Compound; Case; Functional; C-H distance in the transition state (breaking bond) [Å]; H-O distance in the transition state (forming bond) [Å]; Magnitude of the transition state's imaginary frequency (rigid slab) [cm-1]; Net Bader charge on the adsorbate in the transition state [e]; Zero-point correction to the forward barrier [eV]
the reaction CCHCHCHCHC* + O* → CCHCHCCHC* + OH* on Ru(0001); -; rev-vdW-DF2; 1.36; 1.30; 1443; -1.74; -0.21
reaction Ir(hfac)* + O* → Ir(CF3C(O)CC(CF3)O)* + OH* on Ir(211); hfac: hexafluoroacetylacetonate; rev-vdW-DF2; 1.35; 1.27; 1330; -1.18; -0.16